First-principles data

compound & symmetry & case & functional & remark & result \\
\hline
ordered Mg$_{0.5}$Hg$_{0.5}$Te & R3m & (11$\bar{2}$0)-oriented surface, 9.2 Å film & r2SCAN & - & electron affinity 3.98 eV \\
CoPdAs & Pnma & (001)-oriented surface, 10.4 Å film & PBE & doubtful & density of states within about 0.2 eV of the Fermi level 0.607 states/eV per atom \\
Y$_3$Sc$_4$InN$_8$ & Pm & neutral scandium vacancy defect (v$_{\mathrm{Sc}}$) (site 3 of 4), 32-atom cell & PBEsol & doubtful: the moment doesn't fit the electron count, so bands are partly filled on this k-mesh & calculated widest gap near the Fermi level 0.700 eV; calculated gap between filled and empty levels 0.000 eV \\
ordered K$_{0.25}$Na$_{0.75}$H & Pm$\bar{3}$m & - & PBE0@PBE & - & calculated band gap 4.67 eV \\